Computed values

Crystal  Space group  System  Theory  Remark  Result
Mg2O3Sr  Immm  -  PBEsol+D3  doubtful: it includes the strain energy of another functional's geometry  formation energy from the elements -2.9 eV atom⁻¹
AgBaF5  P-1  -  HISS  -  calculated smallest valence-to-conduction band gap at the same k-point 4.044 eV
V2ReMoS8  Pmm2  neutral Mo-on-V antisite (site 1 of 2), 24-atom cell  DFT-r2SCAN  -  mean density of states in a window of roughly ±0.4 eV centred on EF 0.194 states/eV per atom
Sr2TiGaO6  Fm-3m  neutral O vacancy, 30-atom cell, from the pure elements  DFT-r2SCAN  -  energy of formation -0.4 eV